Formula, Symmetry, Theory, Remark, Result
film of ZrB₁₂ (110) on MgSiN₂ (010), -, r²SCAN+rVV10, this method failed a lab check: work of separation, work of separation 3.04 J/m²
film of Sc₅Si₃ (101̄0) on tetragonal BaTiO₃ (110), -, r²SCAN+rVV10, this method failed a lab check: work of separation, work of separation 2.40 J/m²
P63/mmc GaS(0001) on P63mc InN(0001)A, -, r²SCAN+rVV10, -, work of separation 0.505 J/m²; shortest distance across 1.63 Å
Fm-3m BaF2(111) on Fm-3m SnTe(111), -, r²SCAN+rVV10, -, work of separation 0.290 J/m²; shortest distance across 2.84 Å; interface dipole -0.591 eV
Ba₂BiSbO₆ (0001) with a cubic HfO₂ (111) overlayer, -, r²SCAN+rVV10 with HSE06 band edges, -, valence offset (film less substrate) -3.91 eV; conduction offset (film less substrate) -1.18 eV
film of ZnTiO₃ (101̄4) on MgWO₄ (110), -, r²SCAN+rVV10, -, work of separation 1.43 J/m²; shortest distance across 2.09 Å; interface dipole 0.803 eV
interface of β-Al₀.₂₅In₀.₂₅Ga₁.₅O₃ with β-AlGaO₃ on a (001) β-Ga₂O₃ substrate, -, a dielectric-dependent hybrid + SOC, -, electron barrier from the first layer into the second 0.866 eV; computed first layer's gap 5.04 eV; computed second layer's gap 6.04 eV
film of MoN (101̄0) on TiSi₂ (010) [Cmcm], -, r²SCAN+rVV10, -, work of separation 3.43 J/m²; shortest distance across 2.10 Å; contact potential 1.02 eV
film of tetragonal MoO₂ (100) on CaZrO₃ (001), -, r²SCAN+rVV10, -, shortest distance across 1.81 Å; interface dipole 2.00 eV
ScF₃ (100) with a Sr₃Sn₂O₇ (100) overlayer, -, r²SCAN+rVV10 with HSE06 band edges, -, valence offset (film less substrate) 2.71 eV; conduction offset (film less substrate) -1.96 eV
Ni (001) bonded to In₂O₃ (0001) (corundum structure), -, r²SCAN+rVV10, this method failed a lab check: a work of adhesion's change between two substrates, work of separation 1.77 J/m²; work of adhesion (at most twice the metal's surface energy) 1.77 J/m²; contact angle 113 degrees
film of TaSi₂ (101̄0) on ScF₃ (110), -, r²SCAN+rVV10, -, shortest distance across 1.79 Å; interface dipole -2.02 eV
film of ZnSe (110) on AgI (110), -, r²SCAN+rVV10, -, work of separation 0.330 J/m²; shortest distance across 2.56 Å; interface dipole -0.401 eV
Ta8Ge, R-3, r2SCAN meta-GGA, -, bulk modulus 194 GPa
tetragonal Nb₆AuIn, P4/mmm, r2SCAN meta-GGA, -, bulk modulus 176 GPa
F-43m GaP(110) on R-3c LaAlO3(10-14), -, r²SCAN+rVV10 with HSE06 band edges, -, valence offset (film less substrate) 3.46 eV; conduction offset (film less substrate) 0.429 eV
orthorhombic Tl₃Sr₂YO₈, Pmc2₁, r2SCAN meta-GGA, -, shear modulus 50 GPa; Young's modulus 131 GPa
P-3m1 MgCl2(0001) on R-3 In6WO12(0001), -, r²SCAN+rVV10 with HSE06 band edges, -, valence offset (film less substrate) -1.23 eV; conduction offset (film less substrate) 2.05 eV
ScSi on InGaAs2(001), -, r²SCAN with HSE06 band edges, this method failed a lab check: a barrier's change between two contacts on one III–V crystal; this method failed a lab check: a barrier's change between two nitrides or other such compounds on Si or Ge, electron barrier -0.402 eV; hole barrier 0.921 eV
R-3m HgIn(01-12) on P63mc AlN(11-20), -, r²SCAN+rVV10 with HSE06 band edges, this method failed a lab check: a barrier's change between two metals on one substrate, electron barrier 2.74 eV; hole barrier 2.90 eV
P6/mmm YSi2(11-20) on P63/mmc MoTe2(0001), -, r²SCAN+rVV10 with HSE06 band edges, this method failed a lab check: a barrier's change between two metals on one substrate, electron barrier 0.213 eV; hole barrier 0.996 eV
"film of Co₂FeAl (100) on perovskite CaSnO₃ (010), coincidence cell 2", -, r²SCAN+rVV10, this method failed a lab check: work of separation, work of separation 2.56 J/m²
"Pm-3m SmRh(111) on F-43m AlSb(111)B, fit 2", -, r²SCAN+rVV10, this method failed a lab check: work of separation, work of separation 2.72 J/m²
film of TmMg (100) on AlGaN₂ (100) [wurtzite (11-20)], -, r²SCAN+rVV10, this method failed a lab check: work of separation, work of separation 3.84 J/m²